Calculated properties

According to HISS, an In-on-Ge substitution (site 1 of 3) in MnCu₃La₂Ge₄ (C222) (1 in 12) has a near-Fermi-level density of states (DOS, window half-width ≈ 0.4 eV) of 0.220 states/eV per atom, a spin polarization near EF of 18.45 % and a maximum local spin moment of 4.334 μ_B.
According to r2SCAN, the (010) surface of Mg2Y2Cu (Ibam) (13.5 Å film) has a surface energy of 1.03 J/m².